Calculated properties

crystal	symmetry	case	functional	calculated bandgap [eV]
TiCu₂Al(110) surface	Fm3̄m	8.4 Å film	HISS	0.00